InP, C on the In site (CIn), charge state 0, 1 unpaired spin, C displaced from the lattice site by HSE06 → on-site IFC of C (softest axis) 3.8 eV/Å², on-site IFC of C (intermediate axis) 18.5 eV/Å², on-site spring constant k<sub>max</sub> of carbon in the direction of greatest stiffness 18.5 eV/Å²
isolated Rh⁰–Os⁰ atom pair, lowest electronic state found, unrestricted calculation by scalar-relativistic ωB97M-V (remark: unlike r2SCAN's) → net number of unpaired spins at a separation of 0.8 Å 5, net number of unpaired spins at a separation of 1.8 Å 1
amorphous ternary oxide containing indium and gallium in a mole ratio of 1 to 1, O atom (bonded to 1 In and 2 Ga; 2.82 Å from the defect) at an O vacancy (charge +2; the missing O was bonded to 2 In and 1 Ga; nearest metals Ga at 2.5 Å, In at 2.5 Å, In at 2.6 Å, Ga at 2.7 Å and In at 3.4 Å) by r2SCAN (remark: not checked against measurements; a learned potential made the glass; without the cell's charged background, about 0.2 eV higher per unit of positive charge; with the core hole its sign may differ) → initial-state O 1s core-level shift (CLS) from the mean O binding energy in the defect-free film 0.38 eV, initial-state oxygen 1s core-electron binding energy minus that of the same atom without the defect 0.00 eV
aqueous cleavage of the Sn-O bond of Sn(CH3)(OH)2-OSn(OH)2CH3 (a cluster model of a tin-oxo resist) by oxalic acid, 1 M etchant, 3 more waters treated explicitly, bond from the metal to the incoming group forms first by LC-ωPBE-D3(BJ)/SMD//B3LYP-D4 (remark: this method missed its lab check; includes the metal's uptake of water; the metal may hold too few waters; forms with a further bridge, which can be much lower, were left out) → fourth transition-state free energy with respect to infinitely separated reactants (tin–oxygen bond cleavage, 25 °C) -32.4 kJ mol⁻¹, Gibbs free energy of the product complex relative to the separated reactants at 25 °C -50.0 kJ mol⁻¹
fluorinated β-Ga<sub>2</sub>O<sub>3</sub>(010), θ(F) = 11.6 nm⁻², ligand transfer F* + NbCl5 → Cl* + NbFCl4, which hands Cl to a top Ga atom (originally bonded to 3 F and 2 O), lateral cell area of 1.37 nm² by ωB97M-V//r2SCAN+rVV10 (remark: r2SCAN+rVV10 missed its lab check on barriers; a higher saddle may lie on the way; a lower path may exist; the surface is metastable, as it has a lower form) → activation energy from the adsorbed state 0.47 eV, apparent activation barrier relative to the separated reactants -1.55 eV, activation energy of the reverse reaction, measured from the adsorbed products 0.10 eV
aqueous conversion of [Co(C2H4NO2)(H2O)4]⁺ (octahedral, quartet, ligand bound by 1 amine N and 1 carboxyl O) to [Co(C2H4NO2)(H2O)3]⁺ (trigonal bipyramidal, quartet, ligand bound by 1 amine N and 1 carboxyl O), balanced by liquid water; ligand, in any protonation state: glycinate by r2SCAN-D4/SMD//B3LYP-D4 with no outer waters (remark: not checked against measurements) → standard ΔG at 25 °C 17.6 kJ mol⁻¹
H<sub>2</sub>O_ads → OH_ads + H_ads on silicon-terminated Mo<sub>5</sub>Si<sub>3</sub>(110) by RPBE//rev-vdW-DF2 → activation energy from the adsorbed reactant 0.76 eV, E<sub>a</sub>,app (from the gas-phase reactant) 0.71 eV
intermediate complex in the ligand exchange AlF<sub>3</sub> + Al(C<sub>2</sub>H<sub>5</sub>)<sub>3</sub> → Al(C<sub>2</sub>H<sub>5</sub>)F<sub>2</sub> + Al(C<sub>2</sub>H<sub>5</sub>)<sub>2</sub>F in the gas phase, total spin 0, having both the existing and the new bonds by ωB97M-V//ωB97X-D3(BJ) (remark: not checked against measurements) → ΔH(298 K) relative to separated reactants -162.0 kJ mol⁻¹
pristine AlN (10-10) facet, surface Al atom (bonded to 4 N, and to Al of the adsorbate; 1.0 Å below the adsorbate-free surface's top heavy atom) beside reacted AlMe2Cl (split into CH3AlCl (on Al and N) and CH3 (on Al)), surface coverage 1.08 nm⁻² by r2SCAN on r2SCAN+rVV10 geometries (remark: other products may be lower) → Q<sub>Bader</sub> of Al (ground state) 2.39 e, Bader charge on Al in the core-hole state, including the charge of the hole 2.67 e
wurtzite GaN containing 41.7 at.% yttrium relative to total cations, zero external stress, random alloy modelled by one Ga<sub>28</sub>Y<sub>20</sub>N<sub>48</sub> SQS by LDA (remark: the same calculation in r2SCAN+rVV10 missed its lab check) → electronic dielectric constant in the basal plane 6.62, high-frequency relative permittivity ε<sub>∞</sub> along c 6.64
polar orthorhombic (Pca21) ZrO2, (011) film at -1% biaxial strain by r2SCAN (remark: not checked against measurements) → unit-cell dimension a 5.233 Å, unit-cell parameter b 5.073 Å, cell parameter c 5.090 Å
process RuHF(g) + e⁻ → RuF(g) + H⁺(g) + 2e⁻ by B2GP-PLYP-D3(BJ)//ωB97X-D3(BJ) (remark: not checked against measurements; a ground state's spin is unsure) → minimum energy thermochemically required for the reaction at 0 K 16.21 eV
gaseous InMe2(OCH2CF3)⁻, doublet, anion of: dimethyl(2,2,2-trifluoroethoxo)indium by ωB97X-D3(BJ) → shortest distance from the central indium atom to a ligand carbon atom 2.204 Å, longest In(center)–C(ligand) distance 2.219 Å, d(In–O) 2.132 Å, θ(C–In–C) 115 deg, smallest C–In–O bond angle 101 deg, maximum C–In–O valence angle 102 deg
Mo substituting for Si at the (011) twin boundary in C54 TiSi2, substituting for Si 2.0 Å from the boundary plane, one solute atom per 1.13 nm², with a the shortest axis and c the longest by r2SCAN (remark: not checked against measurements) → E<sub>seg</sub> relative to a substitutional site in bulk TiSi<sub>2</sub> (negative if bound) -0.06 eV
H-terminated Si(100)-(2×1) (one H per dimer atom) vs. a-SiO<sub>2</sub> (4.1 OH/nm²), initial uptake of MoCl5 after the inhibitor acetic acid (100 Pa; a full layer wherever it stays), at 10 Pa precursor by transition-state theory on r2SCAN+rVV10 (no better than guessing on published processes) (remark: this method missed its lab check on sticking probabilities; first steps on ideal surfaces, not a film's selectivity; one patch of a glass that a learned potential made; the limits are for a further step that takes 1 s or no time; the slab has a lower form; this approach missed its lab check on selectivity) → lower bound on log10 of the uptake rate on hydrogen-terminated silicon relative to SiO<sub>2</sub> at 250 °C 6.3, upper bound on log10 of the ratio of the uptake rate on H-terminated Si to that on SiO<sub>2</sub> at 250 °C 12.9
amorphous Al2O3 with 7.2 F per nm², surface Al atom (bonded to F and 3 O; 1.6 Å below the adsorbate-free surface's top heavy atom) beside intact adsorbed H2S, coverage 0.90 per nm² by HSE06 ΔSCF on r2SCAN+rVV10 geometries (remark: its lab check passed, but had no case like this; one small patch, and a learned potential made the glass; the surface is metastable, as it has a lower form; a bond of the surface opens) → Al 2p3/2 chemical shift referenced to the substrate's own Al 2p3/2 line -0.13 eV
3C-SiC (space group F-43m, #216), interstitial N (N<sub>i</sub>), 3C polytype, charge +2, spin 1/2, about C2v symmetry, nucleus: Si with 4 C at 1.86 to 1.89 Å, 4.38 Å from the atom with the most spin, mean of 4 alike by r2SCAN on HSE06 geometries → local spin population from Voronoi analysis 0.006 electrons
La2C2Cl (space group C2/c), r2SCAN structure, axes b < c < a by PBEsol → ⟨v<sub>F</sub>⟩ 5.51 ×10⁵ m/s
amorphous In-Zn oxide (In:Zn = 2:1), O atom (neighbours Zn at 1.98 Å (which has 4 O), Zn at 2.03 Å (5 O), In at 2.21 Å (6 O), In at 2.30 Å (5 O); 2.4 Å from the defect) at interstitial H (charge 0; as H on metal; nearest metals Zn at 1.7 Å, In at 2.3 Å, Zn at 2.4 Å, Zn at 2.6 Å and In at 3.2 Å) by LAK on r2SCAN geometries (remark: a learned potential made the glass; the structure isn't a minimum in HSE06; this form is never the stable one in HSE06) → isotropic hyperfine interaction constant of the ¹⁷O nucleus -27.2 MHz, ¹⁷O hyperfine principal value (smallest in magnitude) -12.2 MHz, ¹⁷O hyperfine tensor eigenvalue of second-largest magnitude -12.8 MHz, largest-magnitude principal value of the ¹⁷O hyperfine tensor -56.5 MHz
VN (space group P-6m2, #187), Co diffusion by exchange with a vacancy, occupying the V lattice site, associated with a missing V atom by r2SCAN → Q<sub>B</sub>(Co, TS) from Bader charge analysis 0.76 e, μ(Co) at the transition state 1.70 μB, defect relaxation volume in the saddle-point configuration 0.2 Å³, shortest Co–N separation in the transition-state geometry 1.99 Å, shortest Co–V separation in the transition-state geometry 2.30 Å
180° domain boundary on (10-10) in wurtzite Al<sub>0.796</sub>Sc<sub>0.204</sub>N, zigzag inversion domain boundary (IDB*), single random configuration of 216 sites by HSE06 on r2SCAN+rVV10 geometries (remark: not checked against measurements) → domain wall formation energy per unit area 181 mJ/m²
the reaction O2* → 2 O* on Rh(211) precovered with 16.9 O per nm², 1.07 nm² cell by rev-vdW-DF2 (remark: this method missed its lab check on clean surfaces' barriers; the layer has a lower arrangement that the search missed; the surface itself rearranges; may include a further rebuilding of the surface; the layer is metastable) → change in apparent activation energy relative to the clean surface, both measured from the gas phase 0.82 eV
pristine Co(0001), ordered monolayer of the carboxylic acid C7H6O2 (R-COOH → RCOO* + ½ H2, R = phenyl), surface density 3.17 molecules per nm², 1 in each cell by optB88-vdW on rev-vdW-DF2 geometries (remark: not checked against measurements) → energy of reaction per attached molecule starting from the unfunctionalised substrate and the gas (negative if downhill) -1.45 eV
Mg-substituted Pbca ZrO<sub>2</sub> (antipolar orthorhombic), Mg/(all cations) = 3.12%, compensating O vacancy site fraction = 1.56%, lattice-matched to the polar phase's (111) plane under +3% biaxial strain, own minimum-energy orientation, cation disorder from a single Zr<sub>31</sub>MgO<sub>63</sub> SQS by r2SCAN (remark: not checked against measurements) → calculated energy band gap (counting any defect levels) 4.06 eV